Simulation summary

* HgCd3S4 (P-43m), (310) surface: r²SCAN+rVV10 (remark: perhaps lowered by a distortion) surface energy 0.59 J/m2
* In4GaAs5 (R3m), (11-20) surface: r2SCAN meta-GGA surface energy 0.56 J/m2